Cu1 Pt1 Rh2 (space group I-4m2) | r2SCAN | bare Drude plasma energy 4.93 eV | minimum unscreened plasma energy over polarizations 3.31 eV | Q_LSP (−ε′/ε″) at 633 nm 0.80 | solar absorptance at zero transmittance 24 % | VLT (10 nm film) 12 % | hyperbolic window width 0.00 eV
Ga1 Ge1 Pt2 (space group P21/m) | r2SCAN | bare Drude plasma energy 3.97 eV | minimum unscreened plasma energy over polarizations 2.72 eV | energy of the lowest plasmon mode 17.88 eV | solar absorptance at zero transmittance 47 % | VLT (10 nm film) 22 % | hyperbolic window width 0.00 eV
Ce1 La3 N6 Nd2 (space group C2/m) | r2SCAN | bare Drude plasma energy 2.71 eV | minimum unscreened plasma energy over polarizations 2.63 eV | energy of the lowest plasmon mode 12.17 eV | solar absorptance at zero transmittance 71 % | VLT (10 nm film) 58 % | hyperbolic window width 0.00 eV
Ca3Au2In (space group P4/mmm) | r2SCAN | bare Drude plasma energy 5.75 eV | minimum unscreened plasma energy over polarizations 4.65 eV | energy of the lowest plasmon mode 10.86 eV | Q_LSP (−ε′/ε″) at 633 nm 1.3 | solar absorptance at zero transmittance 29 % | VLT (10 nm film) 53 %
Ru1 Sb2 Sc6 (space group P-62m) | r2SCAN | bare Drude plasma energy 1.75 eV | minimum unscreened plasma energy over polarizations 1.59 eV | energy of the lowest plasmon mode 14.84 eV | solar absorptance at zero transmittance 50 % | VLT (10 nm film) 39 % | hyperbolic window width 0.00 eV
In1 Sn1 Sr1 Zn2 (space group I4mm) | r2SCAN | bare Drude plasma energy 4.67 eV | minimum unscreened plasma energy over polarizations 3.13 eV | energy of the lowest plasmon mode 11.54 eV | solar absorptance at zero transmittance 43 % | VLT (10 nm film) 18 % | hyperbolic window width 0.22 eV
Au1 Sb2 (space group P-3m1) | r2SCAN+rVV10 | bare Drude plasma energy 8.83 eV | minimum unscreened plasma energy over polarizations 8.57 eV | energy of the lowest plasmon mode 15.92 eV | Q_LSP (−ε′/ε″) at 633 nm 1.9 | solar absorptance at zero transmittance 14 % | VLT (10 nm film) 14 %
Ga3 In2 Ni1 Y3 (space group P-62m) | r2SCAN | bare Drude plasma energy 2.91 eV | minimum unscreened plasma energy over polarizations 2.16 eV | energy of the lowest plasmon mode 13.39 eV | solar absorptance at zero transmittance 44 % | VLT (10 nm film) 21 % | hyperbolic window width 0.00 eV